Simulation summary

Q: What does r²SCAN+rVV10 give for a sheet of 2H-CdI2 (space group P-3m1) (4 layers)?
A: The CBM depth below vacuum is 3.83 eV.

Task: estimate the HSE12s result for the (010) surface of Ba4PI5 (space group C2/m) (9.7 Å film).
Answer: CBM depth below vacuum 1.99 eV

Q: What does LDA give for a sheet of GeBiTe3 (space group P-31m) (2 layers)?
A: The CBM depth below vacuum is 4.65 eV.

Q: What does HISS give for the (1 0 0) surface of SnCa2Te3 (space group Immm) (8.9 Å slab)?
A: The CBM depth below vacuum is 2.87 eV.

Task: estimate the HSEsol result for the (1 1 0) surface of BiAgSrBa (space group F-43m) (5.7 Å slab).
Answer: CBM depth below vacuum 2.54 eV

Q: What does LDA give for the (11-20) surface of Ga3InAsSb3 (space group R3m) (4.3 Å slab)?
A: The CBM depth below vacuum is 3.87 eV.

Q: What does PBEsol+D3(BJ) give for the (1 0 0) surface of Zn2Hg2MgSe5 (space group I-4m2) (8.3 Å slab)?
A: The CBM depth below vacuum is 4.41 eV.

Task: estimate the PBEsol result for the (010) surface of InGaS2Se (space group Cm) (3.8 Å film).
Answer: CBM depth below vacuum 3.89 eV

Task: estimate the HSE06 result for the (10-10) surface of Pb4S2SeTe (space group R-3m) (6.2 Å slab).
Answer: CBM depth below vacuum 4.04 eV

Q: What does BEEF-vdW give for the (11-20) surface of SnCdCl6 (space group R-3) (9.4 Å slab)?
A: The CBM depth below vacuum is 6.53 eV.

Q: What does r²SCAN give for a sheet of Mo2STe3 (space group C2/m) (2 layers)?
A: The CBM depth below vacuum is 3.74 eV.

Q: What does r²SCAN+D3(BJ) give for a two-dimensional crystal of TiZr2Hf2Se10 (space group Cm) (1L)?
A: The CBM depth below vacuum is 5.34 eV.

Task: estimate the HSE06+D3 result for a two-dimensional crystal of As2SSe2 (space group R-3m) (2L).
Answer: CBM depth below vacuum 4.36 eV

Q: What does PBEsol give for the (110) surface of InSnI3 (space group C2/m) (8.6 Å film)?
A: The CBM depth below vacuum is 3.56 eV.

Q: What does r²SCAN+D3(BJ)-ATM give for the (11-20) surface of HfCaO3 (space group R-3) (11.0 Å slab)?
A: The CBM depth below vacuum is 1.89 eV.

Task: estimate the HSE06 result for the (1 0 0) surface of IrCs2FCl5 (space group I4mm) (10.7 Å slab).
Answer: CBM depth below vacuum 5.89 eV

Task: estimate the r²SCAN result for the (1 0 0) surface of TlSe-type In0.5Ga0.5Se (4.0 Å slab).
Answer: CBM depth below vacuum 5.32 eV

Experimentally, HfO2 (phase not stated) has an electron affinity of 2.7 eV.
Task: estimate the HISS+SOC result for the (0 1 0) surface of antipolar orthorhombic HfO2 (10.0 Å slab).
Answer: CBM depth below vacuum 2.69 eV

Q: What does PBEsol give for the (0 1 0) surface of MgTe (space group Pmmn) (21.0 Å slab)?
A: The CBM depth below vacuum is 3.44 eV.

Q: What does PBEsol give for the (0 1 0) surface of Al4InPAs4 (space group Cm) (6.1 Å slab)?
A: The CBM depth below vacuum is 5.03 eV.

Task: estimate the r²SCAN result for the (001) surface of CuGaOS (space group P21/c) (8.8 Å film).
Answer: CBM depth below vacuum 3.72 eV

Task: estimate the r²SCAN+D3(BJ) result for a two-dimensional crystal of MoSSe (space group R3m) (1L) (remark: doubtful).
Answer: CBM depth below vacuum 4.56 eV

Task: estimate the HSE06 result for the (10-10) surface of Fr3OI (space group P63/mmc) (14.1 Å slab).
Answer: CBM depth below vacuum 1.55 eV

Q: What does HISS give for the (10-11) surface of Mg2SrAs2 (space group P-3m1) (16.9 Å slab)?
A: The CBM depth below vacuum is 2.00 eV.